| compound | functional | energy change upon incorporation by exchange with a surface atom [eV] |
|---|---|---|
| single gold atom on the (100) face of copper | r2SCAN+rVV10 | 0.202 |